r²SCAN+SOC gives Fe2CrCSn (space group P4/mmm) (-1% biaxial strain in the (001) plane) a calculated band gap of 0.0 eV. HSE06 hybrid DFT gives Ta2Au (space group Fmmm) a calculated band gap of 0.0 eV. HSE06 hybrid DFT predicts that CdInGaGeN4 (space group I-4, no. 82) (-2% uniaxial strain parallel to [100]) has a calculated band gap of 1.8 eV. HSE06 hybrid DFT gives BaSiO3 (space group P212121) (-1.2% biaxial strain in the (001) plane) a calculated band gap of 6.4 eV. r2SCAN meta-GGA predicts that ZrTi2Pd5 (space group P4mm, no. 99) has a calculated band gap of 0.0 eV. HSE06 hybrid DFT gives TiCr3C2N2 (space group C2/m, no. 12) a calculated band gap of 0.0 eV. HSE06 hybrid DFT predicts that Sc5PdIn4 (space group P4/mmm, no. 123) (lattice fixed to that of Sc5PdGe4) has a calculated band gap of 0.0 eV. TPSSh gives NaIn3As2S2 (space group P-4m2, no. 115) a calculated band gap of 1.1 eV.